Computed values

Compound; Symmetry; Case; Method; Result; measured
C1 Mn3 Zn1; Pm-3m, no. 221; -; DFT-PBEsol; "density of states within about 0.4 eV of the Fermi level 0.916 states/eV per atom; spin polarisation near the Fermi level -23.17 %; largest spin moment on one atom 1.700 μB"; ordered moment = 1.6 μB (cubic, for Mn, ferromagnetic cubic phase, between 233 K and 380 K)
B2 V3; P4/mbm, no. 127; Cd_V (12-fold site), substitution level 1/18; SOGGA; density of states within about 0.4 eV of the Fermi level 0.434 states/eV per atom; -
Ba1 Mn1 P2 Rh1; I-4m2, no. 119; Fe_Mn, substitution level 1/5; DFT-PBEsol; density of states within about 0.4 eV of the Fermi level 0.527 states/eV per atom; -
h-TiAl2; -; Na_Ti, substitution level 1/12; r2SCAN+D3(BJ); density of states within about 0.4 eV of the Fermi level 0.460 states/eV per atom; -
Ag3 Ba1 Te3; R-3, no. 148; V_Ag^{0}, periodic cell with 28 atoms; DFT-HSE06; density of states within about 0.4 eV of the Fermi level 0.601 states/eV per atom; -
Y2Pt2Pd4B; I4/mmm; Ti substituting for Y, 25% Ti; DFT-r2SCAN; "density of states within about 0.4 eV of the Fermi level 0.419 states/eV per atom; spin polarisation near the Fermi level 23.31 %; net spin moment of the cell 1.581 μB; largest spin moment on one atom 1.136 μB"; -
Hf1 Mo1 N6 Ti4; C2/m, no. 12; -; optB86b-vdW; density of states within about 0.4 eV of the Fermi level 0.421 states/eV per atom; -
Li2 O3 Re1; R-3c, no. 167; Nb_Re, substitution level 1/8; DFT-r2SCAN; "density of states within about 0.4 eV of the Fermi level 0.130 states/eV per atom; spin polarisation near the Fermi level -58.45 %; net spin moment of the cell 20 μB; largest spin moment on one atom 1.764 μB"; -
Au12 Cu1 In3; P4/mmm, no. 123; -; WC; density of states within about 0.4 eV of the Fermi level 0.323 states/eV per atom; -
Al1 Ir5; Cmmm, no. 65; Fe_Ir (site 1 of 3), substitution level 1/30; HSE12s; "density of states within about 0.4 eV of the Fermi level 0.606 states/eV per atom; spin polarisation near the Fermi level 2.02 %; net spin moment of the cell 3.954 μB; largest spin moment on one atom 3.837 μB"; -
Cu1 Rh4 Sb3 Sr2; P-4m2, no. 115; -; OFR2; density of states within about 0.4 eV of the Fermi level 0.657 states/eV per atom; -
Au2 Cu2 Sn1; I4mm, no. 107; Pd_Au (10-fold site), substitution level 1/10; DFT-HSE06; density of states within about 0.4 eV of the Fermi level 0.253 states/eV per atom; -